According to LAK on r²SCAN geometries, a Zn atom (with a share of the trapped electrons; neighbours O at 1.91, 1.94 and 2.07 Å; nearest metal In at 2.66 Å; 1.99 Å from the defect) at an O vacancy with one H 3.5 Å away (charge -1; as H on metal; the missing O was bonded to 1 In and 3 Zn; the metals nearest to the vacant site are In at 1.6 Å, In at 1.8 Å, Zn at 2.0 Å, Zn at 3.6 Å and In at 3.9 Å) in a-InGaZnO4 obtained at a quenching rate of 270 K ps⁻¹ (remark: such values missed their lab check; a learned potential made the glass; metals trap two of the electrons, and in HSE06 such forms are almost never as stable as charge +1; includes a lasting rearrangement of the glass; the sign means little, as η is near 1) has a QCC C_Q for Zn-67 of -15.9 MHz and an EFG asymmetry parameter η of 0.96. According to r²SCAN on r²SCAN+rVV10 geometries, a surface Cu atom (bonded to 9 Cu, and to F of the adsorbate; 0.1 Å above the adsorbate-free surface's top heavy atom; one of 2 alike) beside intact adsorbed GaF3 on clean Cu(111) (surface coverage 1.14 nm⁻²) has a ground-state Bader charge of Cu of 0.19 e and a QTAIM charge of Cu in the presence of the core hole, including the hole's charge of 0.70 e. According to HSE06, a defect pair of yttrium incorporated on the hafnium sublattice and niobium incorporated on the hafnium sublattice in monoclinic HfO2 [P2_1/c, monoclinic] (most stable configuration of each charge state) (remark: not checked against measurements) has a relaxation volume ΔV_rel of the +1 charge state, Fermi energy at the valence band edge of 3.3 Å3 and a trace of the relaxation volume tensor for q = +1, EF at the CBM of 3.4 Å3. At the r²SCAN+rVV10 level, the reaction N-H* + Co(iPr-amd)2 → N-Co(iPr-amd)* + HiPr-amd (first ligand exchange; iPr-amd = N,N'-diisopropylacetamidinato) on β-Si3N4(0001) with 6.0 NH2 and 6.0 NH per nm² (1.50 nm² cell) (remark: this method missed its lab check on barriers; a higher saddle may lie on the way) shows an activation energy from the adsorbed state of 0.53 eV, a ΔE‡_rev (adsorbed products) of 0.12 eV and an overall energy barrier including desorption (largest rise from any state to a later one) of 1.42 eV.